With r2SCAN on HSE06 geometries, we obtain for a scandium-for-hafnium substitution neighboring a nitrogen-for-oxygen substitution in HfO2 (space group Pca21, #29) (charge +1, spin 1/2, on the O site with 3 Hf at a mean 2.10 Å, about C1 symmetry, nucleus: Sc with 6 O at 1.99 to 2.27 Å and 1 N at 2.08 Å, part of the defect, 2.08 Å from the atom with the most spin) (remark: not checked against measurements; the electron may be partly the host's own) a ⁴⁵Sc quadrupolar coupling constant C_Q of 25.1 MHz.

Calculations on the reaction WF6 → WF5* + F* (dissociative adsorption) on adsorbate-free α-quartz SiO2(0001) slab capped by siloxane linkages (1.44 nm² supercell) with rev-vdW-DF2//r2SCAN+rVV10 (remark: r2SCAN+rVV10 missed its lab check on barriers; may be largely strain) yield a barrier height ΔE‡ referenced to the adsorbed reactant state of 2.57 eV, an energy of the activated complex with the isolated reactants taken as zero of 2.36 eV and an overall energy barrier (largest rise from any state to a subsequent one) of 2.57 eV.